Compound & Symmetry & Theory & γ$_{surf}$ [J m-2] \\
\hline
ZrSeS(10$\bar{1}$) & P2/m & r²SCAN+rVV10 & 0.2 \\